1. GaAs, Va(As) center, total spin moment of 1 μB in the 0 charge state and 0 μB in the -1 charge state: r2SCAN + one-dimensional multiphonon theory with HSE06 coupling (remark: one charge is never the lowest (negative U); one vibration describes it poorly; such values missed their lab check badly, and real capture can be far faster) σn (direct multiphonon, 300 K, q = 0) 6.5e-15 cm²
2. MoSi₂ [I4/mmm], vacancy-mediated W diffusion, substitutional on the Mo site, paired with V_Mo: optB86b-vdW on r2SCAN geometries (remark: not checked against measurements; a structure wasn't relaxed in its final electronic state; activation energies built on it missed their lab check) barrier to migration parallel to the (001) plane 6.29 eV, upper bound on the migration barrier for three-dimensional diffusion 8.67 eV, maximum saddle-point energy of the dopant-moving jumps, with the lowest dopant–vacancy pair as zero 6.29 eV
3. bare Rh(111), surface Rh atom (bonded to 9 Rh, and to Cl and Mo of the adsorbate; 0.1 Å above the adsorbate-free surface's top heavy atom) beside intact adsorbed MoO2Cl2, coverage 1.01 per nm²: r2SCAN ΔSCF on r2SCAN+rVV10 geometries (remark: its lab check passed, but had no case like this; at best metastable, as a reacted form is lower) binding energy Eb of the rhodium 3d5/2 level with respect to the Fermi energy after calibration to one experimental line 307.19 eV, XPS chemical shift of Rh 3d5/2 from the substrate component -0.03 eV, ΔBE_initial(Rh 3d5/2) vs. substrate peak -0.14 eV, relaxation contribution to the Rh 3d5/2 chemical shift with respect to the substrate peak 0.11 eV
4. reaction Ru(dmpd)* + H* → Ru* + Hdmpd* on Ru(10-15), Hdmpd: 2,4-dimethyl-1,3-pentadiene, dmpd: 2,4-dimethylpentadienyl: r2SCAN+rVV10//rev-vdW-DF2 (remark: this method puts whole depositions too far uphill) ΔrE for separately adsorbed species 0.45 eV
5. EtNH2 adsorbed on amorphous SiO2 with 4.1 OH per nm², coverage 0.69 per nm², intact: RPBE-D3//r2SCAN+rVV10 (remark: the same calculation in r2SCAN+rVV10 missed its lab check; one small patch, and a learned potential made the glass; the surface is metastable, as it has a lower form) adsorbate binding energy Eb (more negative = stronger binding) -1.12 eV
6. decomposition of surface-bound CCHCHCHCHCC to surface-bound CCHCHCCHCC and hydrogen adatom on Mo(110): optB88-vdW//rev-vdW-DF2 (remark: not checked against measurements) ΔrE for separately adsorbed species -0.27 eV
7. non-crystalline In-Ga oxide of metal composition In:Ga = 1:2, O atom (bonded to 1 In and 2 Ga; 3.13 Å from the defect) at an O vacancy (charge 0; the missing O was bonded to 1 In and 2 Ga; nearest metals Ga at 1.4 Å, Ga at 2.0 Å, In at 2.1 Å, Ga at 3.4 Å and Ga at 3.4 Å): HSE06 on r2SCAN geometries (remark: such values missed their lab check; a learned potential made the glass) C_Q(¹⁷O) 6.05 MHz
8. the second intermediate in the aqueous cleavage of the Ti-O bond of Ti(OH)2F-OTi(OH)3 (a cluster model of TiO2) by F⁻, 3 further explicit waters, etchant at 1 mol/L, a path on which the metal first binds the new group; at this point: with the bond whole and a new group other than water on the metal: ωB97M-V/SMD//B3LYP-D4 Wiberg index of the scissile Ti–O bond to the leaving group 0.43, IAO partial charge of the central Ti 1.51 e, partial charge on the leaving oxygen from intrinsic atomic orbital analysis -0.82 e
9. Si, Va(Si)-Va(Si), charge +1, spin 1/2, about C2h symmetry, nucleus: Si with 4 Si at 2.35 to 2.37 Å, 5.91 Å from the atom with the most spin, mean of 4 alike: hybrid DFT (HSE06) (remark: the ground state is unsure; not the lowest state that a search found; the isotropic part lacks core polarization) weakest principal silicon-29 hyperfine coupling -6.29 MHz, median-magnitude eigenvalue of A(²⁹Si) -6.83 MHz, largest-magnitude principal value of the ²⁹Si hyperfine tensor -10.4 MHz
10. a-In–Ga–Zn–O with cation ratio In:Ga:Zn = 2:1:1, In atom (neighbours O at 2.06, 2.13, 2.14, 2.19 and 2.24 Å; nearest metal Zn at 2.99 Å; 4.34 Å from the defect) at an O vacancy holding two H (charge +1; as two H on metals; the missing O was bonded to 1 In, 1 Ga and 2 Zn; nearest metals In at 1.8 Å, Zn at 2.2 Å, Zn at 2.2 Å, Ga at 2.3 Å and Zn at 3.5 Å): DFT (r2SCAN) (remark: a learned potential made the glass; the structure isn't a minimum in HSE06; this form is never the stable one in HSE06) Ns↑ − Ns↓ in the atom's PAW sphere -0.001 electrons, p-projected spin density integrated over the atomic PAW sphere 0.000 electrons, d spin density integrated over the atom's PAW sphere 0.001 electrons
11. t-ZrO₂ (001) slab in vacuum (P42/nmc, 6 cation layers), Miller indices refer to a 3.6 × 3.6 × 5.2 Å cell, 2×1 supercell, clean surfaces: r2SCAN+rVV10 (remark: not checked against measurements) mean cation q_Bader (cation layer 1 from the surface, two-face average) 2.60 e, mean cation q_Bader (cation layer 2 from the surface, two-face average) 2.67 e, mean cation q_Bader (cation layer 3 from the surface, two-face average) 2.68 e
12. the aqueous conversion of [Ce(NH3)(H2O)8]⁴⁺ (tricapped trigonal prismatic, singlet) to [Ce(NH3)(H2O)7]⁴⁺ (square antiprismatic, singlet), balanced by liquid water: r2SCAN-D4/SMD//B3LYP-D4 with no outer waters (remark: not checked against measurements) standard ΔG at 25 °C 7.8 kJ mol⁻¹
13. the gas-phase dissociation AsO2I → AsOI + O: r2SCAN-D4//ωB97X-D3(BJ) (remark: not checked against measurements) BDE at 0 K 3.12 eV
14. gas-phase dissociative electron attachment e⁻ + ZrF4(OMe2) → ZrF4⁻ + Me2O: B2GP-PLYP-D3(BJ)//ωB97X-D3(BJ) (remark: not checked against measurements) thermochemical threshold Eth(0 K) 0.38 eV
15. B-Ta2O5 [C2/c], Ru on Ta's site: DFT (r2SCAN) nearest-neighbour distance dNN of Ru (neighbour: O), charge +3 1.74 angstrom, displacement of Ru from the lattice site in charge state +3 0.11 angstrom, nearest-neighbour distance dNN of Ru (neighbour: O), charge +2 1.78 angstrom, displacement of Ru from the lattice site in charge state +2 0.10 angstrom, nearest-neighbour distance dNN of Ru (neighbour: O), charge -1 1.84 angstrom, displacement of Ru from the lattice site in charge state -1 0.13 angstrom
16. Si3Ge (P-4m2) with Ga on 12.5% of the Ge sites (1.5×10²¹ cm⁻³), ordered alloy, periodic array of neutral dopants, at the undoped r2SCAN lattice, no spin-orbit coupling: TASK on r2SCAN geometries (remark: not checked against measurements) hole Fermi energy (Ev − EF) with the acceptors replaced by host atoms and their holes compensated by jellium 0.478 eV
17. amorphous InGaZnO4 with 6.9 OH per nm², HfCl4 adsorbed on a full inhibitor layer of butanethiol (bound by BuSH + OH* → C4H9S* + H2O; 5.2 per nm²), less one molecule per cell,, 1.16 nm² cell: transition-state theory on r2SCAN+rVV10 (remark: not checked against measurements; one patch of a glass that a learned potential made; the slab has a lower form; with estimated vibrations) activation energy for molecular desorption from the Arrhenius equation at 250 °C 0.98 eV, log10(A_des / s⁻¹) for molecular desorption at 250 °C 19.0, log10 of the rate coefficient for molecular desorption in s⁻¹ at 150 °C 7.4, log10 of the rate coefficient for molecular desorption in s⁻¹ at 250 °C 9.6, log10 of the rate coefficient for molecular desorption in s⁻¹ at 350 °C 11.1
18. CH₃C(CH)OH/Ir(111): rev-vdW-DF2 (remark: some starts fell apart, so it may be short-lived) shortest C–Ir bond length between adsorbate and surface 2.02 angstrom, shortest O–Ir bond length between adsorbate and surface 2.25 angstrom, longest C-H bond length in the adsorbate 1.11 angstrom, longest intra-adsorbate C-C bond length 1.50 angstrom, adsorbate C–O bond length 1.45 angstrom, adsorbate O–H bond length 0.98 angstrom
19. the aqueous cleavage of the Si-C bond of SiF-CH2 at a corner of the cage Si4(CH2)6, whose other corners bear H (a cluster model of SiC) by acid hydrolysis with H3O⁺, 3 further explicit waters, etchant at 1 mol/L, an alternative to the lowest path found, direct path with no adduct: r2SCAN-D4/SMD//B3LYP-D4 (remark: this method missed its lab check; rough, as a constrained structure stands in for a saddle; probably too high, as the hydronium must stay beside the bond) ΔG‡(25 °C, largest rise from reactants or any earlier minimum) 189.9 kJ mol⁻¹
20. La-doped wurtzite GaN with La on 33.3% of cation sites, (0001) growth plane, +1% biaxial strain, one quasi-random Ga₃₂La₁₆N₄₈ simulation cell, free of domain walls: DFT-LDA (remark: not checked against measurements) elastic constant C11 172 GPa, elastic constant C12 100 GPa, elastic constant C13 100 GPa, elastic constant C33 191 GPa, elastic constant C44 35 GPa
21. zinc blende Al₀.₈₃Sc₀.₁₇N doped with 16.7% Ga on the cation sites, zero external stress, random alloy modelled by one Al₃₂Sc₈Ga₈N₄₈ SQS: HSE06 on r2SCAN+rVV10 geometries (remark: not checked against measurements) total energy relative to the wurtzite structure 70.9 meV per formula unit
22. reaction TiCpCl2* → TiCpCl* + Cl* on Si-terminated C54-TiSi2(111): harmonic transition-state theory on rev-vdW-DF2 (remark: this method missed its lab check on barriers) log₁₀ of the forward rate constant kf (s⁻¹) at 200 °C 10.4, log₁₀ of the forward rate constant kf (s⁻¹) at 300 °C 10.7, log₁₀ of the forward rate constant kf (s⁻¹) at 400 °C 11.0, common logarithm of the rate constant of the back reaction in s⁻¹ per site, at 300 °C and unit coverages 10.2
23. V_O near the a-HfO₂/a-InGaZnO₄ interface, 0.5 Å into the amorphous InGaZnO4 from interface 2, total charge +1, reaction: H in the O vacancy → the vacancy + H on a nearby anion: DFT (r2SCAN) (remark: one path at one site in one model; the products have a lower arrangement; not checked against measurements) backward barrier 0.39 eV, ΔE_rxn 1.11 eV
24. cleavage by aqueous HF of the Si–N bond of Si(NH₂)₂-NH in cyclic Si(NH₂)₂NH(SiH₂NH), a cluster model for silicon nitride, explicit solvation by 3 further H2O, 1 mol dm⁻³ etchant, by an associative mechanism: LC-ωPBE-D3(BJ)/SMD//B3LYP-D4 (remark: this method missed its lab check; the change with temperature is unreliable; probably overstates the barrier, as another protonated group would leave first; ωB97M-V's Si-N barriers are far below those from measured etch rates) per-bond log10 TST rate (rate in s⁻¹) for 1 M etchant at T = 80 °C 10.1
25. Ni atom dissolved interstitially in amorphous Si₃N₄, charge state 0, averaged over the lowest-energy site in each cell: r2SCAN+rVV10 on r2SCAN geometries (remark: not checked against measurements; a learned potential made the glass; the guest binds to a flaw of the glass in some cells) heat of solution relative to bulk Ni 0.92 eV, solution energy referenced to the isolated Ni atom -3.93 eV
26. zinc-blende SiGe, Hᵢ center, chemically ordered alloy, total spin moment of 1 μ_B in the 0 charge state and 0 μ_B in the -1 charge state: HISS + one-dimensional multiphonon theory with HSE06 coupling (remark: one charge is never the lowest (negative U); from an extrapolated curve; other routes probably dominate; such values missed their lab check badly, and real capture can be far faster) σn (direct multiphonon, 300 K, q = 0) 2.2e-19 cm²
27. (0001) facet of hexagonal La₂O₃ bearing 10.0 hydroxyl (OH) groups per square nanometer, reaction OH* + aniline → NHPh* + H2O, surface cell area 1.20 nm², p = 10 Pa: transition-state theory on HSE06-D3(BJ)//r2SCAN+rVV10 (remark: r2SCAN+rVV10 missed its lab check on sticking probabilities; includes a rearrangement of the surface; the slab has a lower form; the surface has many forms, and lower ones may exist) log10 of the net turnover frequency in s⁻¹ at 150 °C, neglecting competing reactions -2.2, log10 of the net turnover frequency in s⁻¹ at 250 °C, neglecting competing reactions -0.4, log10 of the net turnover frequency in s⁻¹ at 350 °C, neglecting competing reactions 0.1, log10 of the net turnover frequency in s⁻¹ at 450 °C, neglecting competing reactions 0.5
28. hexagonal wurtzite Al₀.₆₇Sc₀.₃₃N(0001) slab between the Ta-terminated (111) surfaces of two TaC electrodes shorted together, monodomain ordered-alloy ferroelectric (zigzag minority-cation chains) 8 cation layers thick, B1 TaC constrained to its in-plane lattice, abrupt interfaces: r2SCAN+rVV10 (remark: not checked against measurements; carriers spilled into the film in r2SCAN+rVV10, so barriers and fields reflect a pinned band edge, not the interface) out-of-plane zero-field polarization of the structure at the film center, relative to the layered hexagonal phase 96.8 μC/cm², displacement field D in the middle of the film 93.2 μC/cm²
29. transfer of one H atom from adsorbed Cp to the Si-terminated NiSi₂(111) surface to leave adsorbed cyclo[CCHCHCHCH]: RPBE//rev-vdW-DF2 (remark: not checked against measurements) ΔrE for separately adsorbed species 0.25 eV
30. a 3-layer stack of α-In2Se3 (fourfold side down) in AbBcA BcCaB CaAbC stacking, sites lettered from the bottom, anions in capitals: rev-vdW-DF2 with spin-orbit coupling (remark: not checked against measurements; rough, as the gap is nearly or fully closed) VBM with respect to the top-side vacuum level (at 0.30 of the way from Γ to M) -6.458 eV, VBM weight on layer 1 from the bottom 0.00 %, VBM weight on layer 2 from the bottom 0.00 %, VBM weight on layer 3 from the bottom 100 %, conduction band edge at a fraction 0.15 of the path from Γ to K with respect to the vacuum level above the slab -6.519 eV, wavefunction weight on layer 1 from the bottom at the conduction band edge Ec 45 %
31. GaAl₇N₈ [Cm], Mg(Ga) center, ordered phase of the alloy: hybrid DFT (HSE06) (remark: not checked against measurements) 0–0 transition energy for electron capture starting from charge state 0 4.59 eV, dFC (electron capture, initial charge state 0) 0.69 eV, average phonon energy for electron capture in charge state 0 75 meV, Huang–Rhys factor (lower bound) for electron capture in the 0 charge state 9.2, classical electron capture barrier for charge state 0 5.52 eV, luminescence band maximum for radiative capture of an electron by the defect with charge 0 3.90 eV
32. amorphous Al2O3 with 7.2 OH per nm², reaction O-H* + AlMe2(OiPr) → O-AlMe2* + iPrOH (AlMe2(OiPr) = isopropoxodimethylaluminium) at a full inhibitor layer of (dimethylamino)trimethylsilane (bound by SiMe3(NMe2) + H* → SiC3H9* + C2H7N; 2.7 per nm²), less one molecule per cell,, 1.11 nm² cell, gas at 10 Pa: transition-state theory on optB88-vdW//r2SCAN+rVV10 (remark: not checked against measurements; one patch of a glass that a learned potential made; the slab has a lower form; with estimated vibrations) kB T² d ln k_des/dT for the gaseous product at 250 °C 0.80 eV, log10(k_des/s⁻¹) of the gaseous product at 250 °C 10.4, lg of the reactive collision probability at the surface at 250 °C 0.0